AgCuSn in I4/mmm by DFT (r2SCAN) => unit-cell parameter a 4.184 Å, cell parameter along the c axis 12.63 Å, ρ 8.714 g cm⁻³, mean nearest-neighbour distance 2.712 Å
C18H10Cl2O2Se2 in #14 by r2SCAN+D3(BJ) => calculated minimum vertical band gap 1.267 eV
In4Te2SeS in #160 by rVV10 => elastic tensor component C44 10.65 GPa, isotropic Poisson ratio (VRH) 0.292
Cs2AlH5 in #123 by hybrid DFT (HSE06) => calculated minimum vertical band gap 3.671 eV, orientationally averaged effective hole mass (harmonic average) 1.007 m₀
SrPb4Se4S in #71 by hybrid DFT (HSE06) => longest Se bond length in the first coordination shell 3.098 Å
Nb4Mn2Ir4NiPtAl4 in #121 by DFT (PBEsol) => DOS within ~0.4 eV of EF 0.557 states/eV per atom
MgNi2Al in #194 by mBEEF => DOS within ~0.2 eV of EF 0.518 states/eV per atom, E − E(P4/mmm) 126.6 meV atom⁻¹
MoCo5 in #65 by DFT (PBEsol) => volume 11.0 Å³ per atom
Ga2Al3P5 in #8 by r2SCAN0 => calculated minimum vertical band gap 3.728 eV, median of the energy distribution of optical transitions 6.478 eV
BaAuZn2Ge in #107 by DFT (r2SCAN) => elastic tensor component C33 89.47 GPa, elastic tensor component C44 39.33 GPa, isotropic Poisson ratio (VRH) 0.296, isotropic aggregate VP 3.621 km s⁻¹, polycrystalline transverse sound velocity 1.948 km s⁻¹, Debye temperature from elastic wave velocities 231.2 K
Pu in I4/mmm by DFT (PBEsol) => K0 58 GPa [expt.: Pu (P21/m): bulk modulus 54 GPa (measurement temperature between 1 and 300 K)]
Zn3InAlTe6 in R3 by DFT (r2SCAN) => orientationally averaged effective hole mass (harmonic average) 0.392 m₀
Pd3Au2Ga2 in C2/m by AM05 (remark: doubtful: it includes the strain energy of another functional's geometry) => ΔHf -0.40 eV per atom
AlCoSe3 in #36 by PET-OMat-S (machine-learned potential) => K0 65 GPa
CaGe3Te4 in Pm by r2SCAN-L => ΔHf -0.46 eV per atom
Mg2Hf2Pt4SbAs3 in #5, biaxially strained by -2.4% in the (001) plane by DFT (r2SCAN) => unit-cell parameter a 8.482 Å, b-axis length 12.09 Å, cell parameter along the c axis 6.129 Å, ρ 11.10 g cm⁻³, mean nearest-neighbour distance 2.620 Å, shortest Mg–neighbor distance in the first coordination shell 2.605 Å
iron trigallide in #136 by AM05 => calculated Eg 0.39 eV
Fe2CoSn in #216 by DFT (PBEsol) => ΔHf 0.02 eV per atom
Al3B3N5P in #8 by r2SCAN+D3(BJ) => effective mass of electrons 0.76 m₀
Sn4PbMgSe6 in C2/m by MACE-MPA-0 (machine-learned potential) => modulus of rigidity (Hill average) 17.67 GPa, Young's modulus (Voigt–Reuss–Hill average) 46.02 GPa, isotropic Poisson ratio (VRH) 0.302, isotropic aggregate VP 3.227 km s⁻¹, polycrystalline transverse sound velocity 1.719 km s⁻¹, Debye temperature from elastic wave velocities 189.9 K
C12H12Se4 in C2/m, at 4.5 GPa by HSE06+D3 => volume 9.8 Å³ per atom
KTlCdSnTe4 in I222 by DFT (LDA) (remark: doubtful: it includes the strain energy of another functional's geometry) => ΔHf -0.40 eV per atom
Cs2AlGaC4O12 in P-1 by DFT (LDA) => calculated minimum vertical band gap 4.036 eV
hafnium metal in #223 by DFT (r2SCAN) => ρ 13.28 g cm⁻³, mean nearest-neighbour distance 2.899 Å, unit-cell parameter a 5.631 Å, average first-shell bond length around the Hf site 3.245 Å [expt.: Hf (hcp, P63/mmc): density 13.1 g/cm³ (293 K)]
Fe2PbSi in #123 by PBEsol+DMFT => maximum dynamically screened moment of a d shell in the paramagnetic state 1.229 μ_B, maximum instantaneous local moment of a d shell 2.017 μ_B, quasiparticle mass enhancement 2.942
Sc3HfAg4 in #123 by DFT (PBEsol) => volume 19.2 Å³ per atom
cadmium monosulfide in #160, under 3 GPa pressure by DFT (r2SCAN) => orientationally averaged effective hole mass (harmonic average) 0.384 m₀ [expt.: CdS (wurtzite, P63mc) at ambient pressure: hole mass 0.8 m_e]
BaZnSi in #194 by HSE12 => DOS within ~0.2 eV of EF 0.106 states/eV per atom
YAu4Ga in #65 by PET-OMat-S (machine-learned potential) => lowest Γ-point phonon frequency excluding acoustic modes (imaginary reported as negative) -38.63 cm⁻¹
B5PAs3Sb in R3m, +3% biaxial strain in the (10-10) plane, other dimensions held by MACE-MPA-0 (machine-learned potential) => strain energy per atom 27.14 meV atom⁻¹, average in-plane stress (tensile positive) 9.124 GPa
Cu3Sn2Sb in P4/mmm by vdW-DF2 (remark: doubtful) => DOS within ~0.2 eV of EF 0.391 states/eV per atom
NaAgBaFeV2O8 in P3m1 by PET-OMAD-S (machine-learned potential) => volume 12.7 Å³ per atom